crystal & system & theory & result \\
\hline
gaseous MnCl(CO)3 & name: tricarbonylchloromanganese & ωB97M-V//ωB97X-D3(BJ) & Mn 3d contribution to the orbital from which the electron is removed in vertical ionisation 60 %; O 2p contribution to the orbital from which the electron is removed in vertical ionisation 14 %; C 2p contribution to the orbital from which the electron is removed in vertical ionisation 11 %; Cl 3p contribution to the orbital from which the electron is removed in vertical ionisation 9 %; RMS radius of the vertically ionized orbital 1.6 Å \\
gaseous MnMe(CO)4 & name: tetracarbonyl(methyl)manganese & ωB97M-V//ωB97X-D3(BJ) & Mn 3d contribution to the orbital from which the electron is removed in vertical ionisation 74 %; O 2p contribution to the orbital from which the electron is removed in vertical ionisation 12 %; C 2p contribution to the orbital from which the electron is removed in vertical ionisation 11 %; RMS radius of the vertically ionized orbital 1.4 Å \\